DFT results

splitting of Hf(NH2)(HF)F3* into Hf(NH2)F3* + HF* on the mixed hafnium/nitrogen-terminated HfN(100) surface by rev-vdW-DF2 (remark: freeing the products takes more than this barrier; a reactant or product has no intact minimum) => Hf-F distance in the transition state (breaking bond) 3.64 Å, magnitude of the transition state's imaginary frequency (rigid slab) 37 cm-1, net Bader charge on the adsorbate in the transition state -0.70 e, zero-point correction to the forward barrier 0.00 eV